Calculated properties

[SevenNet-l3i5 (machine-learned potential)] hexagonal MoP, +2.4% biaxial strain in (0001), no Poisson relaxation: energy relative to the unstrained structure = 21.34 meV per atom, ⟨σ∥⟩ (tension positive) = 9.237 GPa
[r2SCAN] Au4PbSnP4 (space group Amm2), -2.25% biaxial strain parallel to (001): energy relative to the unstrained structure = 12.97 meV per atom, ⟨σ∥⟩ (tension positive) = -4.632 GPa
[GFN1-xTB (tight binding)] ordered Si0.5Ge0.5 (space group Pmm2), +2.4% biaxial strain parallel to (001): energy relative to the unstrained structure = 9.010 meV per atom, ⟨σ∥⟩ (tension positive) = 2.516 GPa
[PBEsol] ScCu2GaO4 (space group P-3m1), -1.6% strain applied along the [0001] axis: energy relative to the unstrained structure = 3.473 meV per atom, tension-positive uniaxial stress = -5.766 GPa
[PET-MAD-S 1.6+D3(BJ) (machine-learned potential)] GaAl4As5 (space group Imm2), -0.5% uniaxial strain along [001]: energy relative to the unstrained structure = 0.126 meV per atom, tension-positive uniaxial stress = -0.351 GPa
[PBEsol] HfSn2SSe5, sheet, +1.5% biaxial strain in its plane: energy relative to the unstrained structure = 4.208 meV per atom, average in-plane stress (tensile positive) = 1.100 N/m
[MACE-MPA-0 (machine-learned potential)] γ-TaNO, -1.6% strain applied along the [100] axis: energy relative to the unstrained structure = 2.605 meV per atom, tension-positive uniaxial stress = -3.793 GPa
[GFN1-xTB (tight binding)] ordered In0.6Ga0.4P (space group I-4m2), +2.4% strain applied along the [100] axis: energy relative to the unstrained structure = 3.562 meV per atom, tension-positive uniaxial stress = 1.931 GPa
[PET-OMAD-S+D3(BJ) (machine-learned potential)] WMo3S4Se4 (space group Pm), -1% biaxial strain parallel to (001): energy relative to the unstrained structure = 2.947 meV per atom, ⟨σ∥⟩ (tension positive) = -2.728 GPa
[PBEsol] ordered AlP0.5As0.5 (space group R3m), -3.6% biaxial strain in (11-20), no Poisson relaxation: energy relative to the unstrained structure = 36.10 meV per atom, ⟨σ∥⟩ (tension positive) = -7.857 GPa
[PET-OMAD-S (machine-learned potential)] WN (space group P63mc), +4.5% biaxial strain in the (0001) plane, other dimensions held: energy relative to the unstrained structure = 68.70 meV per atom, ⟨σ∥⟩ (tension positive) = 20.23 GPa
[r2SCAN] AuIn4 (space group Ccce), +2% biaxial strain parallel to (010) (remark: doubtful): energy relative to the unstrained structure = 4.000 meV per atom
[PET-MAD-S 1.6 (machine-learned potential)] ordered Ge2.5Si0.5C (space group R3m), +2% biaxial strain parallel to (0001): energy relative to the unstrained structure = 8.004 meV per atom, ⟨σ∥⟩ (tension positive) = 3.779 GPa
[PBEsol] BaSrHf2O6 (space group P4/mmm), +2.4% strain applied along the [001] axis: energy relative to the unstrained structure = 7.397 meV per atom, tension-positive uniaxial stress = 6.988 GPa
[PBEsol] LiAgSe (space group P2_1), +1.5% biaxial strain parallel to (001): energy relative to the unstrained structure = 1.447 meV per atom, ⟨σ∥⟩ (tension positive) = 0.914 GPa
[PBE] Hf2TiS3Se3, two-dimensional crystal, biaxially strained in plane by +1%: energy relative to the unstrained structure = 1.909 meV per atom, average in-plane stress (tensile positive) = 0.853 N/m